RPBE//rev-vdW-DF2 run on surface reaction NH3* → NH2* + H* over Ru(10-15) at a Me-amd coverage of 2.4 per nm², 1.69 nm² cell, Me-amd: N,N'-dimethylacetamidinate (remark: any barrier to entering the layer is left out) finished: apparent activation energy relative to the gas-phase reactant = 1.14 eV
rev-vdW-DF2 run on the reaction Ir(C2H4)2(Cp)* → Ir(C2H4)(Cp)* + C2H4* on Ir(211) precovered with 4.4 CO per nm², 1.82 nm² cell (remark: this method missed its lab check on clean surfaces' barriers; the barrier may be far too high, as the path may not begin at the reactant's lowest pose; any barrier to entering the layer is left out) finished: apparent activation energy relative to the gas-phase reactant = -2.73 eV
r²SCAN+rVV10//rev-vdW-DF2 run on the reaction Si2H6* → SiH3SiH2* + H* on Mo(321) precovered with 5.4 Si per nm², 1.11 nm² cell (remark: the same calculation in rev-vdW-DF2 missed its lab check on clean surfaces' barriers) finished: apparent activation energy relative to the gas-phase reactant = -3.12 eV